Calculated properties

PtNi7 [Cmmm] (+0.8% biaxial strain in the (001) plane) was studied in PET-OMat-S (machine-learned potential), where its strain-induced change in total energy equals 1.086 meV atom⁻¹ and its mean in-plane normal stress in the tension-positive convention equals 1.856 GPa. BaScAgSe₃ [P2₁/m, #11] (-1.6% biaxial strain in the (001) plane) was studied in PET-OMat-S (machine-learned potential), where its strain-induced change in total energy equals 2.434 meV atom⁻¹ and its mean in-plane normal stress in the tension-positive convention equals -0.866 GPa. Sc₂Si₄O₁₁ [P1̄, #2] (+1.6% uniaxial strain along [100], other dimensions held) was studied in rev-vdW-DF2, where its strain-induced change in total energy equals 1.923 meV atom⁻¹ and its σ (uniaxial, tension positive) equals 3.010 GPa. Pb5SO8 [P21/c] (-2% biaxial strain in the (001) plane) was studied in r²SCAN, where its strain-induced change in total energy equals 2.651 meV atom⁻¹ and its mean in-plane normal stress in the tension-positive convention equals -1.327 GPa. Within r²SCAN, rock-salt CdS [Fm-3m] (-1.5% biaxial strain in the (110) plane) is found to have a strain-induced change in total energy of 4.538 meV atom⁻¹ and a mean in-plane normal stress in the tension-positive convention of -2.204 GPa. Cd₅Hg₃Se₆Te₂ [R3m, #160] (-1.5% uniaxial strain along [1-100]) was studied in r²SCAN, where its strain-induced change in total energy equals 0.789 meV atom⁻¹ and its σ (uniaxial, tension positive) equals -0.570 GPa. Within BEEF-vdW, UPt2Sn [P63/mmc] (+0.8% biaxial strain in the (0001) plane) (remark: doubtful) is found to have a strain-induced change in total energy of 0.791 meV atom⁻¹ and a mean in-plane normal stress in the tension-positive convention of 0.843 GPa. D03 triiron aluminide (+2% biaxial strain in the (111) plane, other dimensions held) was studied in SCAN+rVV10 (remark: doubtful), where its strain-induced change in total energy equals 12.89 meV atom⁻¹ and its mean in-plane normal stress in the tension-positive convention equals 7.388 GPa. double perovskite LiLa₂NbO₆ (+1% uniaxial strain along [001]) was studied in PBEsol, where its strain-induced change in total energy equals 0.488 meV atom⁻¹ and its σ (uniaxial, tension positive) equals 1.362 GPa. Ni2Ge [P4/nmm] (-1% biaxial strain in the (001) plane) was studied in PBEsol, where its strain-induced change in total energy equals 2.195 meV atom⁻¹ and its mean in-plane normal stress in the tension-positive convention equals -2.919 GPa. Within PET-OMat-S (machine-learned potential), AuPd₂CuSn₂ [P3m1, #156] (+0.5% uniaxial strain along [1-100]) is found to have a strain-induced change in total energy of -0.065 meV atom⁻¹ and a σ (uniaxial, tension positive) of -0.222 GPa. Within r²SCAN+rVV10, CaOF [C2/m, #12] (+3.6% biaxial strain in the (001) plane, other dimensions held) is found to have a strain-induced change in total energy of 21.26 meV atom⁻¹ and a mean in-plane normal stress in the tension-positive convention of 6.718 GPa. Within PBEsol, In₃Ga₃NP₄As [P1, #1] (-0.75% biaxial strain in the (010) plane) is found to have a strain-induced change in total energy of 1.109 meV atom⁻¹ and a mean in-plane normal stress in the tension-positive convention of -1.125 GPa. Within PBEsol, ScPt2Ga7 [I4/mmm] (-2.4% biaxial strain in the (110) plane) (remark: doubtful) is found to have a strain-induced change in total energy of 9.096 meV atom⁻¹. Within r²SCAN, Hf₄ZrSnN₈ [Amm2, #38] (-1.2% uniaxial strain along [010]) is found to have a strain-induced change in total energy of 3.155 meV atom⁻¹ and a σ (uniaxial, tension positive) of -6.881 GPa. Cs₂YScSe₄ [P3̄m1, #164] (+2.4% biaxial strain in the (11-20) plane) was studied in r²SCAN, where its strain-induced change in total energy equals 8.553 meV atom⁻¹ and its mean in-plane normal stress in the tension-positive convention equals 1.861 GPa. Within PBEsol, Ti3NbCu2 [P4/mmm] (+1.2% biaxial strain in the (100) plane) (remark: doubtful) is found to have a strain-induced change in total energy of -0.139 meV atom⁻¹. Cu₄Al [P2₁3, #198] (+1% biaxial strain in the (001) plane) was studied in PET-OMat-S (machine-learned potential), where its strain-induced change in total energy equals 1.116 meV atom⁻¹ and its mean in-plane normal stress in the tension-positive convention equals 1.380 GPa. Within MACE-MPA-0 (machine-learned potential), ZrAu₃ [Pmmn, #59] (+1.5% biaxial strain in the (010) plane) is found to have a strain-induced change in total energy of 4.432 meV atom⁻¹ and a mean in-plane normal stress in the tension-positive convention of 2.582 GPa. Fe₉CoPt₂ [C2/m, #12] (+4.5% biaxial strain in the (001) plane) was studied in EAM (force field), where its strain-induced change in total energy equals 46.82 meV atom⁻¹ and its mean in-plane normal stress in the tension-positive convention equals 12.81 GPa. Ga₄B₃As₇ [R3m, #160] (-2% biaxial strain in the (0001) plane) was studied in PET-OMAD-S+D3(BJ) (machine-learned potential), where its strain-induced change in total energy equals 8.298 meV atom⁻¹ and its mean in-plane normal stress in the tension-positive convention equals -3.755 GPa. Within PBEsol+D3(BJ), cubic indium nitride (+6.75% shear strain between [110] and [001]) is found to have a strain-induced change in total energy of 16.16 meV atom⁻¹ and a τ of 4.942 GPa. Cd₃MnS₃Se [Amm2, #38] (+2% biaxial strain in the (001) plane) was studied in MACE-MPA-0 (machine-learned potential), where its strain-induced change in total energy equals 2.381 meV atom⁻¹ and its mean in-plane normal stress in the tension-positive convention equals 0.726 GPa. Within GFN1-xTB (tight binding), RuO2 [P42/mnm] (+1.5% shear strain between [110] and [001]) is found to have a strain-induced change in total energy of 0.552 meV atom⁻¹ and a τ of 1.091 GPa. cesium hexafluoroplatinate(IV) (Cs₂PtF₆) [P3̄m1, #164] (+2.25% shear strain between [1-100] and [11-20]) was studied in optB88-vdW, where its strain-induced change in total energy equals 0.430 meV atom⁻¹ and its τ equals 0.337 GPa. rhombohedral graphite (C) [R-3m] (-2% uniaxial strain along [0001]) was studied in r²SCAN+rVV10, where its strain-induced change in total energy equals 0.644 meV atom⁻¹ and its σ (uniaxial, tension positive) equals -0.960 GPa. InGaP₂ [P3m1, #156] (-4.5% biaxial strain in the (0001) plane) was studied in GFN1-xTB (tight binding), where its strain-induced change in total energy equals 46.34 meV atom⁻¹ and its mean in-plane normal stress in the tension-positive convention equals -7.191 GPa. Within CHGNet 0.3.0 (machine-learned potential), CaRhO₆Br [P312, #149] (+1.2% biaxial strain in the (0001) plane) is found to have a strain-induced change in total energy of 3.029 meV atom⁻¹ and a mean in-plane normal stress in the tension-positive convention of 3.040 GPa. KRuBi₂O₆ [R3, #146] (-2.4% biaxial strain in the (0001) plane) was studied in PET-OMat-S (machine-learned potential), where its strain-induced change in total energy equals 9.570 meV atom⁻¹ and its mean in-plane normal stress in the tension-positive convention equals -4.074 GPa. Within rev-vdW-DF2, SnPt₃S₃Se₅ [Pm, #6] (-1% biaxial strain in the (001) plane) is found to have a strain-induced change in total energy of 1.718 meV atom⁻¹ and a mean in-plane normal stress in the tension-positive convention of -1.396 GPa. Within PET-MAD-S 1.6 (machine-learned potential), CaRhCl₆ [R3̄, #148] (+2.25% shear strain between [0001] and [11-20]) is found to have a strain-induced change in total energy of 0.709 meV atom⁻¹ and a τ of 0.407 GPa. Sr₂Rh₂GeSi [P4mm, #99] (-2% biaxial strain in the (001) plane) was studied in r²SCAN (remark: doubtful), where its strain-induced change in total energy equals 8.917 meV atom⁻¹.